First-principles data

amorphous form of InGaZnO4, O atom (bonded to 2 In and 2 Ga; 3.08 Å from the defect) at interstitial H (charge +1; as a hydroxyl; nearest metals Zn at 2.2 Å, In at 2.6 Å, Ga at 2.7 Å, In at 2.8 Å and Ga at 2.9 Å) by DFT (r2SCAN) (remark: such values missed their lab check; a learned potential made the glass) -> ¹⁷O quadrupole coupling C_Q (eQV_zz/h) -2.65 MHz, quadrupolar asymmetry 0.33